DFT results

| compound | method | remark | energy required to break the bond at T = 0 K [eV] |
|---|---|---|---|
| gas-phase dissociation SiF3(NMe2) → SiF3 + NMe2 | PBE0-D3(BJ)//ωB97X-D3(BJ) | not checked against measurements | 4.31 |
| gas-phase dissociation SiH(OEt)3 → Si(OEt)3 + H | r2SCAN-D4//ωB97X-D3(BJ) | not checked against measurements | 3.90 |